DFT results

1. hydroxylated (0001) surface of wurtzite ZnO with 5.6 bridging OH groups per nm², surface Zn atom (bonded to 4 O; 1.2 Å below the adsorbate-free surface's top heavy atom; one of 4 alike) beside reacted SiMe3Cl (split into C3H9Si (on O) and Cl (on Zn)), adsorbate coverage of 0.92 per nm²: r2SCAN on r2SCAN+rVV10 geometries (remark: the slab has an unscreened polarization field; other products may be lower) Bader effective charge of zinc in the ground state 1.31 e, net Bader charge of the core-ionized zinc atom, core-hole charge included 1.87 e, spread of the Zn 2p3/2 initial-state shifts across like atoms (highest minus lowest) 0.42 eV
2. InGaZnO4 (amorphous, 6.9 surface OH per nm²), surface Zn atom (bonded to 4 O; 2.6 Å below the adsorbate-free surface's top heavy atom) beside intact adsorbed ZnCl2, adsorbate coverage of 0.86 per nm²: r2SCAN on r2SCAN+rVV10 geometries (remark: one small patch, and a learned potential made the glass; the surface is metastable, as it has a lower form; a bond of the surface opens) Bader effective charge of zinc in the ground state 1.31 e, net Bader charge of the core-ionized zinc atom, core-hole charge included 1.91 e